Simulation summary

- gas-phase dissociative electron attachment e⁻ + ZrCpH3 → ZrCpH2 + H⁻: r2SCAN-D4//ωB97X-D3(BJ) (remark: not checked against measurements) thermodynamic energy threshold E_thr at 0 K 2.34 eV
- reaction chain-C6* → CCCCC* + C* on Al-terminated γ-TiAl(110), chain-C6: a chain of bare carbon atoms: harmonic transition-state theory on optB88-vdW//rev-vdW-DF2 (remark: the same calculation in rev-vdW-DF2 missed its lab check on barriers; the surface itself rearranges; a much lower path may exist) log10 of the forward rate constant in s⁻¹ at 200 °C -1.1, log10 of the forward rate constant in s⁻¹ at 300 °C 1.5, log10 of the forward rate constant in s⁻¹ at 400 °C 3.2, lg(k_rev/s⁻¹) at 300 °C, site-normalised, unit coverages -1.0
- NO adsorbed on the Si-terminated CoSi2(111) surface: RPBE//rev-vdW-DF2 (remark: the same calculation in rev-vdW-DF2 missed its lab check on binding energies) harmonic ΔG_ads at 200 °C, 10 Pa 0.23 eV, harmonic ΔG_ads at 300 °C, 10 Pa 0.49 eV, harmonic ΔG_ads at 400 °C, 10 Pa 0.74 eV
- layered hexagonal AlN alloyed with Mg and Hf (4.17% and 4.17% of the cation sublattice, respectively), flat layers imposed, fully relaxed, single Al44Mg2Hf2N48 SQS: PBEsol (remark: not checked against measurements) energy relative to the wurtzite-type (B4) structure 148.6 meV per formula unit